First-principles data

(111) face of bare nickel, ordered monolayer of the phosphonic acid C11H23O3P (R-PO(OH)2 → RPO3H* + ½ H2, R = undec-10-enyl), Γ = 4.81 molecules nm⁻², 1/cell
functional: rev-vdW-DF2
remark: this kind of calculation missed its lab check
monolayer thickness (from the uncoated surface's top atom to the molecules', not counting H): 16.2 Å

(110) face of bare molybdenum, ordered monolayer of the thiol C11H25NS (R-SH → RS* + ½ H2, R = 11-aminoundecyl), Γ = 4.77 molecules nm⁻², 1/cell
functional: rev-vdW-DF2
remark: this kind of calculation missed its lab check
monolayer thickness (from the uncoated surface's top atom to the molecules', not counting H): 14.6 Å

clean NiAl(110) surface, ordered monolayer of the amine C10H6F17N (R-NH2 → RNH2*, R = 1H,1H,2H,2H-perfluorodecyl), Γ = 2.89 molecules nm⁻², 1/cell
functional: rev-vdW-DF2
remark: this kind of calculation missed its lab check
monolayer thickness (from the uncoated surface's top atom to the molecules', not counting H): 11.8 Å

(0001) face of bare cobalt, ordered monolayer of the alkyne C8H6 (R-C≡CH → RCC* + ½ H2, R = phenyl), Γ = 4.76 molecules nm⁻², 2/cell
functional: rev-vdW-DF2
remark: this kind of calculation missed its lab check
monolayer thickness (from the uncoated surface's top atom to the molecules', not counting H): 5.8 Å

(110) face of bare niobium, ordered monolayer of the phosphonic acid C18H39O3P (R-PO(OH)2 → RPO3H* + ½ H2, R = octadecyl), Γ = 5.21 molecules nm⁻², 2/cell
functional: rev-vdW-DF2
remark: this kind of calculation missed its lab check
monolayer thickness (from the uncoated surface's top atom to the molecules', not counting H): 24.0 Å

(111) face of bare iridium, ordered monolayer of the phosphonic acid C6H7O3P (R-PO(OH)2 → RPO3* + H2, R = phenyl), Γ = 5.24 molecules nm⁻², 2/cell
functional: rev-vdW-DF2
remark: this kind of calculation missed its lab check
monolayer thickness (from the uncoated surface's top atom to the molecules', not counting H): 7.1 Å

clean AlN(10-10) surface, ordered monolayer of the carboxylic acid C13H10O2 (R-COOH → RCOO* + H*, R = biphenyl-4-yl, H* on a surface anion), Γ = 3.24 molecules nm⁻², 1/cell
functional: rev-vdW-DF2
remark: this kind of calculation missed its lab check
monolayer thickness (from the uncoated surface's top atom to the molecules', not counting H): 8.3 Å

bare CoSi2(111), ending in a Si-Co-Si trilayer, ordered monolayer of the thiol C8H18S (R-SH → RS* + ½ H2, R = octyl), Γ = 4.1 molecules nm⁻², 2/cell
functional: rev-vdW-DF2
remark: this kind of calculation missed its lab check
monolayer thickness (from the uncoated surface's top atom to the molecules', not counting H): 9.4 Å